Calculated properties

[DFT (PBEsol)] FePdSb4 in P2_1/c, no. 14: heat of formation = -0.2 eV/atom
[DFT (r2SCAN)] CsSrBiBr6 in P312, no. 149: heat of formation = -1.8 eV/atom
[MS1] W5Ag3 in Immm, no. 71 (remark: doubtful: it includes the strain energy of another functional's geometry): heat of formation = 0.6 eV/atom
[DFT (r2SCAN)] Pd2AuSi4 in R-3m, no. 166: heat of formation = -0.1 eV/atom